Simulation summary

We ran DD-PBE0 on HSE06 geometries on vanadium substituting for lanthanum in A-type lanthanum oxide (charge +1, spin 1/2, about Cs symmetry, nucleus: La with 7 O at 2.36 to 2.64 Å, 4.0 Å from the atom with the most spin, mean of 2 alike) (remark: hardly checked against measurements for such a metal; the isotropic part lacks core polarization) and found that its A_iso(¹³⁹La) is -1.32 MHz and its anisotropic ¹³⁹La hyperfine coupling constant b (A∥ = a + 2b) is -0.38 MHz.